Simulation summary

r2SCAN meta-GGA run on Si_3≡Si• defect near the interface of SiO2 on Si-strained Si0.75Ge0.25(001), 0.8 Å into the Si0.75Ge0.25 from interface 2, total charge 0, reaction: Si-H + H2O → Si-OH + H2 (remark: one path at one site in one model; only H's modes are counted; not checked against measurements) finished: ΔZPE of the forward barrier for H = -0.145 eV, zero-point vibrational energy (ZPVE) correction to the forward barrier height, deuterium case = -0.103 eV, ZPVE correction to the reverse reaction barrier with H = -0.033 eV, ΔE_ZPE,rev (D) = -0.024 eV, zero-point energy of the products minus that of the reactants, with hydrogen = -0.112 eV, zero-point energy correction to the reaction energy, with deuterium = -0.079 eV
LAK on r²SCAN geometries run on amorphous mixed oxide of indium, gallium and zinc in the atomic proportions 3:1:1, In atom (with a share of the trapped electrons; neighbours O at 2.04, 2.06, 2.17 and 2.36 Å; nearest metal Ga at 2.66 Å; 1.77 Å from the defect) at an O vacancy (charge 0; the missing O was bonded to 3 In and 1 Ga; nearest metals Ga at 1.6 Å, In at 1.8 Å, In at 2.4 Å, In at 2.7 Å and In at 3.4 Å) (remark: such values missed their lab check, which had only other elements; a learned potential made the glass) finished: ¹¹⁵In NQCC (C_Q) = -225 MHz, electric field gradient asymmetry parameter = 0.61
r²SCAN+rVV10 run on trisilylamine adsorbed on Si(111), with one CH3 on each top Si atom, associative (non-dissociative) adsorption at 0.87 nm⁻² (remark: not checked against measurements) finished: energy of adsorption, negative when adsorption is favorable = -0.38 eV
DLPNO-CCSD(T)/CBS//B3LYP-D4 plus ωB97M-V/SMD solvation run on conversion of Si(CH3)2(OSiH3)2 and H2O to Si(OH)(CH3)2(OSiH3) and SiH3(OH) in an aqueous medium, purely implicit solvation in pure water, undissociated molecules at 1 M (remark: checked against only a few measurements) finished: Gibbs free energy of reaction at 25 °C = 9.5 kJ mol⁻¹